compound & symmetry & system & theory & remark & result \\
\hline
amorphous In-Ga-Zn oxide (In:Ga:Zn = 1:1:2) & - & O atom (bonded to 1 In, 1 Ga and 1 Zn; 3.11 Å from the defect) at an O vacancy holding one H (charge +1; as H on metal; the missing O was bonded to 1 In, 1 Ga and 2 Zn; nearest metals In at 2.0 Å, Zn at 2.3 Å, Zn at 2.4 Å, Ga at 2.7 Å and Zn at 3.5 Å) & HSE06 on r2SCAN geometries & such values missed their lab check; a learned potential made the glass; includes a lasting rearrangement of the glass & ¹⁷O C_Q 4.51 MHz \\
InP & F-43m & fully relaxed (110)[001] shear deformation & r²SCAN & - & ε⊥ (normal to the slip plane) at shear strain γ = 21% 0.9 %; ε⊥ (normal to the slip plane) at shear strain γ = 24.5% 1.9 %; ε⊥ (normal to the slip plane) at shear strain γ = 26.2% 2.9 %; ε⊥ (normal to the slip plane) at shear strain γ = 27.1% 3.4 %; ε⊥ (normal to the slip plane) at shear strain γ = 28% 4.6 % \\
Cu2O(100) with 5.6 bridging OH per nm² (a model of copper's native oxide) & - & reaction Zr(NMe2)4 → Zr(NMe2)3* + NMe2* (with further changes of bonds; Zr(NMe2)4 = tetrakis(dimethylamido)zirconium), 1.43 nm² cell & r2SCAN+rVV10 & crowded by its periodic images; the saddle may be that of another motion & atoms-in-molecules (AIM) charge of the reacting Cu atom at the transition state 0.56 e; atoms-in-molecules (AIM) charge of the reacting O atom at the transition state -1.24 e; atoms-in-molecules (AIM) charge of the reacting Zr atom at the transition state 2.46 e; atoms-in-molecules (AIM) charge of the reacting N atom at the transition state -1.15 e \\
bare silicon (001) surface with a 2×1 reconstruction & - & band of the rock of SiH3 bonded to Si (mixed with the antisymmetric Si-C stretch of C bonded to four Si; rock of SiH2 bonded to C and Si; the higher in wavenumber of 2 such; one mode per cell) at the reacting site after the step Si2H6(g) → Si2H5* + H* (at the two atoms of one dimer (bare Si and bare C)), slab model with a cell area of 2.4 nm² & r2SCAN+rVV10 & the product may have lower forms; less sure, as it couples to atoms that were held & ω_harm 527 cm-1; ν̃_harm with H replaced by ²H 424 cm-1 \\